DFT results

crystal	space group	system	functional	remark	result
In3AsSe3	Pmn21	electrons	HSE06+SOC	-	thermopower at 600 K for a doping level of 1e+18 cm⁻³ -318 uV/K; thermopower at 600 K for a doping level of 1e+19 cm⁻³ -142 uV/K; thermopower at 600 K for a doping level of 1e+20 cm⁻³ -41 uV/K
scandium(III) telluride (Sc2Te3)	Fddd	CB electrons	r2SCAN+SOC	The undoped crystal's own electrons and holes change the coefficient by 10 μV/K or more up to 10²⁰ per cm³ at 300 K, up to 10²⁰ at 600 K and up to 10²⁰ at 900 K, and the second set's often at heavier doping and lower temperature too. Those values hang on the overlap, and on giving electrons and holes the same relaxation time. r2SCAN can close a real gap. HSE06 gives these bands a gap of 0.26 eV	thermopower at 600 K for a doping level of 1e+18 cm⁻³ -18 uV/K; thermopower at 600 K for a doping level of 1e+19 cm⁻³ -35 uV/K; thermopower at 600 K for a doping level of 1e+20 cm⁻³ -129 uV/K; thermopower at 600 K for a doping level of 1e+21 cm⁻³ -63 uV/K
PtGeSeS2	C2/m	holes	r2SCAN+SOC	The undoped crystal's own electrons and holes change the coefficient by 10 μV/K or more up to 10¹⁸ per cm³ at 900 K, and the second set's often at heavier doping and lower temperature too. Those values hang on the gap, and on giving electrons and holes the same relaxation time. r2SCAN usually makes a gap too narrow. HSE06 gives these bands a gap of 1.72 eV	thermopower at 600 K for a doping level of 1e+18 cm⁻³ 584 uV/K; thermopower at 600 K for a doping level of 1e+19 cm⁻³ 387 uV/K; thermopower at 600 K for a doping level of 1e+20 cm⁻³ 199 uV/K; thermopower at 600 K for a doping level of 1e+21 cm⁻³ 72 uV/K
Na2ZnAlF7	Imma	holes	r2SCAN+SOC	-	thermopower at 600 K for a doping level of 1e+18 cm⁻³ 745 uV/K; thermopower at 600 K for a doping level of 1e+19 cm⁻³ 546 uV/K; thermopower at 600 K for a doping level of 1e+20 cm⁻³ 349 uV/K; thermopower at 600 K for a doping level of 1e+21 cm⁻³ 155 uV/K
scheelite SrWO4	I41/a	holes	HSE06+SOC	-	thermopower at 600 K for a doping level of 1e+18 cm⁻³ 806 uV/K; thermopower at 600 K for a doping level of 1e+19 cm⁻³ 608 uV/K; thermopower at 600 K for a doping level of 1e+20 cm⁻³ 411 uV/K; thermopower at 600 K for a doping level of 1e+21 cm⁻³ 222 uV/K
Ca3Lu4O9	R3	CB electrons	r2SCAN+SOC	-	thermopower at 600 K for a doping level of 1e+18 cm⁻³ -477 uV/K; thermopower at 600 K for a doping level of 1e+19 cm⁻³ -282 uV/K; thermopower at 600 K for a doping level of 1e+20 cm⁻³ -113 uV/K
InGa2F9	P321	holes	HSE06+SOC	The holes are so heavy that they may hop rather than move in bands, which the calculation assumes	thermopower at 600 K for a doping level of 1e+18 cm⁻³ 850 uV/K; thermopower at 600 K for a doping level of 1e+19 cm⁻³ 651 uV/K; thermopower at 600 K for a doping level of 1e+20 cm⁻³ 453 uV/K; thermopower at 600 K for a doping level of 1e+21 cm⁻³ 257 uV/K
SrAg2V4O12	P4/nbm	electrons	r2SCAN+SOC	The electrons are so heavy that they may hop rather than move in bands, which the calculation assumes	thermopower at 600 K for a doping level of 1e+18 cm⁻³ -810 uV/K; thermopower at 600 K for a doping level of 1e+19 cm⁻³ -611 uV/K; thermopower at 600 K for a doping level of 1e+20 cm⁻³ -413 uV/K; thermopower at 600 K for a doping level of 1e+21 cm⁻³ -214 uV/K
HfTiS6	Pm	CB electrons	r2SCAN+SOC	The undoped crystal's own electrons and holes change the coefficient by 10 μV/K or more up to 10¹⁹ per cm³ at 900 K, and the second set's often at heavier doping and lower temperature too. Those values hang on the gap, and on giving electrons and holes the same relaxation time. r2SCAN usually makes a gap too narrow. HSE06 gives these bands a gap of 1.46 eV	thermopower at 600 K for a doping level of 1e+18 cm⁻³ -634 uV/K; thermopower at 600 K for a doping level of 1e+19 cm⁻³ -440 uV/K; thermopower at 600 K for a doping level of 1e+20 cm⁻³ -246 uV/K; thermopower at 600 K for a doping level of 1e+21 cm⁻³ -79 uV/K
α-mercurous molybdate	-	holes	r2SCAN+SOC	-	thermopower at 600 K for a doping level of 1e+18 cm⁻³ 638 uV/K; thermopower at 600 K for a doping level of 1e+19 cm⁻³ 441 uV/K; thermopower at 600 K for a doping level of 1e+20 cm⁻³ 255 uV/K; thermopower at 600 K for a doping level of 1e+21 cm⁻³ 110 uV/K
Ho2Mo2C3	C2/m	holes	r2SCAN+SOC	The undoped crystal's own electrons and holes change the coefficient by 10 μV/K or more up to 10²¹ per cm³ at 300 K, up to 10²¹ at 600 K and up to 10²¹ at 900 K, and the second set's often at heavier doping and lower temperature too. Those values, of which some even have their sign reversed, hang on the overlap, and on giving electrons and holes the same relaxation time. r2SCAN can close a real gap	thermopower at 600 K for a doping level of 1e+18 cm⁻³ -15 uV/K; thermopower at 600 K for a doping level of 1e+19 cm⁻³ -15 uV/K; thermopower at 600 K for a doping level of 1e+20 cm⁻³ -14 uV/K; thermopower at 600 K for a doping level of 1e+21 cm⁻³ -7 uV/K
V2O5	Cc	electrons	HSE06+SOC	-	thermopower at 600 K for a doping level of 1e+18 cm⁻³ -648 uV/K; thermopower at 600 K for a doping level of 1e+19 cm⁻³ -450 uV/K; thermopower at 600 K for a doping level of 1e+20 cm⁻³ -257 uV/K; thermopower at 600 K for a doping level of 1e+21 cm⁻³ -98 uV/K
Te2SO7	Pmn2_1	CB electrons	HSE06+SOC	-	thermopower at 600 K for a doping level of 1e+18 cm⁻³ -706 uV/K; thermopower at 600 K for a doping level of 1e+19 cm⁻³ -508 uV/K; thermopower at 600 K for a doping level of 1e+20 cm⁻³ -314 uV/K; thermopower at 600 K for a doping level of 1e+21 cm⁻³ -141 uV/K
LiBaAs	P-6m2	electrons	HSE06+SOC	-	thermopower at 600 K for a doping level of 1e+18 cm⁻³ -438 uV/K; thermopower at 600 K for a doping level of 1e+19 cm⁻³ -250 uV/K; thermopower at 600 K for a doping level of 1e+20 cm⁻³ -133 uV/K; thermopower at 600 K for a doping level of 1e+21 cm⁻³ -132 uV/K
Mg2OSe	Pmmn	CB electrons	HSE06+SOC	-	thermopower at 600 K for a doping level of 1e+18 cm⁻³ -424 uV/K; thermopower at 600 K for a doping level of 1e+19 cm⁻³ -239 uV/K; thermopower at 600 K for a doping level of 1e+20 cm⁻³ -123 uV/K
CaZn2F6	C2/m	holes	r2SCAN+SOC	-	thermopower at 600 K for a doping level of 1e+18 cm⁻³ 829 uV/K; thermopower at 600 K for a doping level of 1e+19 cm⁻³ 631 uV/K; thermopower at 600 K for a doping level of 1e+20 cm⁻³ 433 uV/K; thermopower at 600 K for a doping level of 1e+21 cm⁻³ 237 uV/K
zirconium triselenide (ZrSe3)	P2_1/m	holes	HSE06+SOC	-	thermopower at 600 K for a doping level of 1e+18 cm⁻³ 593 uV/K; thermopower at 600 K for a doping level of 1e+19 cm⁻³ 396 uV/K; thermopower at 600 K for a doping level of 1e+20 cm⁻³ 206 uV/K; thermopower at 600 K for a doping level of 1e+21 cm⁻³ 70 uV/K
La2TeS2	P-3m1	CB electrons	HSE06+SOC	-	thermopower at 600 K for a doping level of 1e+18 cm⁻³ -571 uV/K; thermopower at 600 K for a doping level of 1e+19 cm⁻³ -374 uV/K; thermopower at 600 K for a doping level of 1e+20 cm⁻³ -188 uV/K; thermopower at 600 K for a doping level of 1e+21 cm⁻³ -74 uV/K
Sc6WO12	R-3	CB electrons	HSE06+SOC	The electrons are so heavy that they may hop rather than move in bands, which the calculation assumes	thermopower at 600 K for a doping level of 1e+18 cm⁻³ -789 uV/K; thermopower at 600 K for a doping level of 1e+19 cm⁻³ -590 uV/K; thermopower at 600 K for a doping level of 1e+20 cm⁻³ -392 uV/K; thermopower at 600 K for a doping level of 1e+21 cm⁻³ -189 uV/K
Li4Ba3Sn8	C2/m	holes	HSE06+SOC	-	thermopower at 600 K for a doping level of 1e+18 cm⁻³ -53 uV/K; thermopower at 600 K for a doping level of 1e+19 cm⁻³ -53 uV/K; thermopower at 600 K for a doping level of 1e+20 cm⁻³ -49 uV/K; thermopower at 600 K for a doping level of 1e+21 cm⁻³ 48 uV/K
Ba4Zr3TiO12	P4/mmm	holes	HSE06+SOC	-	thermopower at 600 K for a doping level of 1e+18 cm⁻³ 808 uV/K; thermopower at 600 K for a doping level of 1e+19 cm⁻³ 610 uV/K; thermopower at 600 K for a doping level of 1e+20 cm⁻³ 411 uV/K; thermopower at 600 K for a doping level of 1e+21 cm⁻³ 215 uV/K
laitakarite (Bi4Se3)	R-3m	holes	HSE06+SOC	-	thermopower at 600 K for a doping level of 1e+18 cm⁻³ -70 uV/K; thermopower at 600 K for a doping level of 1e+19 cm⁻³ -69 uV/K; thermopower at 600 K for a doping level of 1e+20 cm⁻³ -46 uV/K; thermopower at 600 K for a doping level of 1e+21 cm⁻³ 32 uV/K
TiRuRhGa	F-43m	CB electrons	HSE06+SOC	-	thermopower at 600 K for a doping level of 1e+18 cm⁻³ 5 uV/K; thermopower at 600 K for a doping level of 1e+19 cm⁻³ -28 uV/K; thermopower at 600 K for a doping level of 1e+20 cm⁻³ -206 uV/K; thermopower at 600 K for a doping level of 1e+21 cm⁻³ -111 uV/K
KAl(BH4)4	Fddd	CB electrons	r2SCAN+SOC	-	thermopower at 600 K for a doping level of 1e+18 cm⁻³ -714 uV/K; thermopower at 600 K for a doping level of 1e+19 cm⁻³ -516 uV/K; thermopower at 600 K for a doping level of 1e+20 cm⁻³ -320 uV/K; thermopower at 600 K for a doping level of 1e+21 cm⁻³ -136 uV/K